Calculated properties

ferroelectric orthorhombic HfO₂, F_O, in its lowest form at each charge by HSE (remark: not checked against measurements) -> lowest principal value of the elastic dipole tensor for q = -1, E_F = E_VBM (positive = expansive) -1.4 eV, P_2 (principal elastic dipole components ordered P_1 ≤ P_2 ≤ P_3, positive = expansive), q = -1, E_F = E_VBM 4.6 eV, maximum eigenvalue of the elastic dipole tensor P_ij for q = -1 and E_F = E_VBM (positive = expansive) 15.7 eV
wurtzite CdS (#186), Sn_Cd, with the pure elements as reservoirs by r2SCAN+rVV10 with HSE06 band edges (remark: not checked against measurements) -> defect formation energy with E_F halfway between the VBM and CBM 0.99 eV, thermodynamically stable charge state at E_F = E_VBM + E_g/2 2 e
low-density a-InGaZnO₄ (ρ = 5.24 g/cm³), O atom (bonded to 1 In and 2 Ga; 3.85 Å from the defect) at an O vacancy holding one H (charge +1; as H on metal; the missing O was bonded to 2 Ga and 2 Zn; nearest metals Ga at 1.8 Å, Ga at 1.9 Å, Zn at 2.6 Å, Zn at 3.3 Å and Zn at 3.6 Å) by r²SCAN (remark: not checked against measurements; a learned potential made the glass; without the cell's charged background, about 0.2 eV higher per unit of positive charge; with the core hole its sign may differ) -> initial-state chemical shift of the O 1s binding energy from its mean in the defect-free film 0.13 eV, ΔE_B(O 1s, initial state) with respect to the same site in the defect-free cell -0.05 eV
isolated neutral Te–Ba atom pair, lowest electronic state found, head-on collision, by centre-of-mass energy by scalar-relativistic CCSD(T) (remark: not checked against measurements) -> distance of closest approach r_0 at E = 1 eV 2.274 Å, distance of closest approach r_0 at E = 3 eV 2.178 Å, distance of closest approach r_0 at E = 10 eV 1.973 Å, distance of closest approach r_0 at E = 30 eV 1.688 Å, distance of closest approach r_0 at E = 100 eV 1.338 Å, distance of closest approach r_0 at E = 300 eV 1.033 Å
bare Cu(111), reaction SiH3(nBu) → C4H11Si* + H* (by C-H scission; SiH3(nBu) = butylsilane), 0.88 nm² cell by rev-vdW-DF2//r2SCAN+rVV10 (remark: not checked against measurements) -> reaction energy from the separated reactants to the adsorbed products, with the surface annealed 0.18 eV
Si(100)-(2×1), with one OH and one H on each dimer, and every OH on the same side of the row, C atom (in C9H24HfN3; bonded to 2 H, N and C; one of 3 alike) of the adsorbed product of the step O-H* + Hf(NEtMe)4 → O-Hf(NEtMe)3* + HNEtMe, coverage 0.85 per nm² by r2SCAN ΔSCF on r2SCAN+rVV10 geometries (remark: its lab check passed, but had no case like this; the product may have lower forms) -> C 1s BE (vs. E_vac of the adsorbate-free surface, one-point calibration to experiment) 290.05 eV
OH-terminated amorphous SiO₂ (4.1 OH/nm²), reaction O-H* + O-Zr(NMe2)3* → (O)2Zr(NMe2)2* + HNMe2 (later ligand exchange; following O-H* + Zr(NMe2)4 → O-Zr(NMe2)3* + HNMe2; the grafted Zr is bonded to one O of the surface), 1.45 nm² cell by RPBE//r2SCAN+rVV10 (remark: r2SCAN+rVV10 missed its lab check on barriers; may be largely strain; one patch of a glass that a learned potential made; other bonds change too) -> E_b,rev referenced to the adsorbed products 1.36 eV, overall reaction barrier, maximum energy rise from any state to a subsequent state, including product desorption 0.31 eV
a free-standing (111) film of 5 cation layers cut from monoclinic (P21/c) ZrO2, with 1 H2O taken up on each face per 49 Å² cell by r2SCAN+rVV10 (remark: not checked against measurements) -> relative energy (references: bulk monoclinic P21/c and free H₂O, 0 K) 309.8 meV per cation
gaseous FeCl2(CO)3, name: tricarbonyldichloroiron by r2SCAN-D4//ωB97X-D3(BJ) (remark: a ground state's spin is unsure) -> spin-state splitting E_triplet − E_quintet (no ZPE) -0.37 eV, singlet energy relative to the quintet (without ZPE) -0.57 eV
amorphous indium gallium zinc oxide with an atomic ratio of In:Ga:Zn = 3:1:1, In atom (bonded to 5 O; 2.90 Å from the defect) at interstitial H (charge -1; as H on metal; nearest metals In at 2.0 Å, In at 2.0 Å, In at 2.8 Å, In at 2.9 Å and In at 3.0 Å) by LAK on r2SCAN geometries (remark: such values missed their lab check, which had only other elements; a learned potential made the glass; usually not the lowest form at this charge; includes a lasting rearrangement of the glass) -> ¹¹⁵In NQCC (C_Q) 178 MHz
isolated neutral Se–Rh atom pair, lowest electronic state found, relative to the separate atoms by scalar-relativistic r2SCAN (remark: not checked against measurements) -> interaction energy at a separation of 0.7 Å 715.7 eV, interaction energy at a separation of 0.8 Å 441.2 eV, interaction energy at a separation of 0.9 Å 276.5 eV, interaction energy at a separation of 1 Å 171.7 eV, interaction energy at a separation of 1.1 Å 104.9 eV, interaction energy at a separation of 1.2 Å 63.79 eV
gaseous WO(NH2), name: amidooxotungsten by ωB97M-V//ωB97X-D3(BJ) -> ground-state spin multiplicity (2S + 1) 4